{"formula": "trigonal Sn2Ir2Mg (11-20) surface", "sg": "P-3m1", "case": "8.9 Å film", "xc": "HSE", "calculated bandgap [eV]": 0.00}
{"formula": "tetragonal CoYSi", "sg": "P4/nmm", "xc": "mTASK", "calculated bandgap [eV]": 0.00}
{"formula": "orthorhombic Ga2CuZnEu", "sg": "I212121", "xc": "HSE", "calculated bandgap [eV]": 0.00}
{"formula": "Y3As2Bi", "sg": "P-3m1", "case": "(10-10) surface, 14.3 Å film", "xc": "r²SCAN", "calculated bandgap [eV]": 0.00}
{"formula": "AlNiCoRu", "case": "(100) thin film, about 7 Å thick, with Pt for the outermost Al", "xc": "HSE12s", "calculated bandgap [eV]": 0.00}
{"formula": "orthorhombic BiIn3S2SeTe3", "sg": "Imm2", "xc": "r²SCAN", "calculated bandgap [eV]": 0.00}
{"formula": "orthorhombic NbTiSi", "sg": "Ima2", "xc": "HSE12", "calculated bandgap [eV]": 0.00}
{"formula": "CaVGe3", "sg": "P63/mmc", "case": "(10-10) surface, 15.9 Å film", "xc": "DFT-LDA", "calculated bandgap [eV]": 0.00}
{"formula": "tetragonal GaRh3 (100) surface", "sg": "I4/mmm", "case": "3.8 Å film", "xc": "PBEsol+DMFT", "calculated bandgap [eV]": 0.00}
{"formula": "monoclinic HgPbBaO2Br2", "sg": "Cm", "xc": "HISS+SOC", "calculated bandgap [eV]": 4.09}
{"formula": "rhombohedral Zn2Zr3Sc2 (11-20) surface", "sg": "R3m", "case": "7.2 Å film", "xc": "HSE", "calculated bandgap [eV]": 0.00}
{"formula": "MgNbZn2", "sg": "P4/mmm", "case": "(110) surface, 6.2 Å film", "xc": "GGA-PBEsol", "calculated bandgap [eV]": 0.00}